[DFT (LDA)] Ga1 In2 Sb3 (P3m1, trigonal): ΔEf = -0.1 eV atom⁻¹